Simulation summary

When the etch step (*O)2Si(OH)2 + H2O(g) → (*O)Si(OH)3 + *OH (H2O breaking the Si-O back bond; once the site has reacted with 1 H2O) on amorphous SiO2 with 1.4 free OH per nm² (at the Si that starts bonded to O at 1.61, O at 1.62, O at 1.63 and O at 1.63 Å, whose 1.63 Å bond breaks, 1.45 nm² cell) is calculated with r2SCAN+rVV10 (remark: one patch of a glass that a learned potential made; one site of one small amorphous model; the surface is metastable, as it has a lower form), the r(Si–O) (newly formed bond, product) is 1.65 Å and the r(O–H) (newly formed bond, product) is 0.98 Å.